- (110) tantalum arsenide surface (I4₁md), 7.3-Å-thick slab: GGA-PBE calculated band gap 0.00 eV